DFT results

According to transition-state theory on HSE06-D3(BJ)//r2SCAN+rVV10, the reaction [CHO2]* + Ru(tmm)(CO)3 → [CHO2]Ru(tmm)(CO)2* + CO (Ru(tmm)(CO)3 = tricarbonyl(trimethylenemethane)ruthenium) at a full inhibitor layer of HCOOH (bound by HCOOH + OH* → CHO2* + H2O; 1.4 per nm²) on methylated amorphous SiO2 (a model of SiOCH), with 2.8 Si-CH3 and 1.4 OH per nm² (1.45 nm² cell, gas at 10 Pa) (remark: not checked against measurements; an unconfirmed saddle; one patch of a glass that a learned potential made; the slab may have a lower form; with estimated vibrations) has a log10 of the net rate per site in s⁻¹, ignoring competing reactions (150 °C) of -18.3, a log10 of the net rate per site in s⁻¹, ignoring competing reactions (250 °C) of -14.9 and a log10 of the net rate per site in s⁻¹, ignoring competing reactions (350 °C) of -12.6.